formula	symmetry	case	theory	remark	result	lab value
graphite (C)	#194	neutral C self-interstitial (C_i), calculated in a cell of 36 atoms	rev-vdW-DF2	-	total spin magnetic moment of the cell 1.959 Bohr magnetons; maximum site-projected spin moment 0.157 Bohr magnetons	-
SnSSe	#156	Bi-for-Sn substitution (Bi_Sn) (next to 6 S), 1/8 substitution	rev-vdW-DF2	-	substitutional energy 1.0 eV	-
FeAsCl(010) surface	#31	5.7 Å slab	DFT-PBE	doubtful: it includes the strain energy of another functional's geometry	specific surface energy 1.6 J m-2	-
IrAl	-	(110)-oriented film, about 11 Å thick, with platinum in place of the outermost aluminum	rev-vdW-DF2	-	mean density of states in a window of roughly ±0.2 eV centred on E_F 0.556 states/eV per atom	-
hcp Cd	P63/mmc	(0001) surface, 7.9 Å film	PBEsol+D3(BJ)	doubtful	mean density of states in a window of roughly ±0.2 eV centred on E_F 0.234 states/eV per atom	-
CoNi3Si8	Pm-3m	neutral Si vacancy, 24-atom cell, from the pure elements	DFT (LDA)	doubtful: it includes the strain energy of another functional's geometry	energy of formation 1.9 eV	-
chalcopyrite LiInTe2	I-42d	(110) surface, 4.6 Å film	DFT-PBEsol	-	electron affinity χ 3.9 eV	-
B2 FeRh	Pm-3m	-	DFT-PBE	-	cell parameter a 3.006 Å; theoretical density 9.708 g/cm^3; mean nearest-neighbour distance 2.603 Å; shortest nearest-neighbor distance 2.603 Å	a = 2.986 Å (CsCl type, furnace cooled from 1000 C)
TiCl4	#15	-	r2SCAN+D3(BJ)	doubtful	electron effective mass 5.26 mₑ	-
KI	-	(001)-oriented film, about 10 Å thick, with cesium in place of the outermost potassium	DFT-HSE06	-	electron affinity χ 0.9 eV	-
Si2GeN4	#11	-	PBE0@PBE	-	computed band gap 6.1 eV	-
zinc-blende AlAs	F-43m	(110) surface, 18.1 Å film	DFT-PBEsol	-	VBM depth below vacuum 5.4 eV	AlAs (F-43m): ionisation energy 6 eV